DFT-r2SCAN run on YGe/AlN(0001) finished: interfacial energy = 1.80 J/m2
r²SCAN+rVV10 run on FeRh(110) [Pm-3m] on CdCN2(01-12) [R-3m] finished: shortest film–substrate distance = 2.04 Å, dipole potential step across the interface = 1.25 eV